- MgMo2S4 (Fd-3m): HSE06 lowest optical phonon at the zone centre (negative if imaginary) -525.2 cm⁻¹